DFT results

With r2SCAN meta-GGA, we obtain for Au₆BiIn₃Sb₂ (Cm, No. 8) an electronic DOS in a window of about ±0.4 eV centered on the Fermi energy of 0.343 states/eV per atom and a ΔE_mix vs. R3m InAu₂Sb and R3m InAu₂Bi of 2.103 meV atom⁻¹.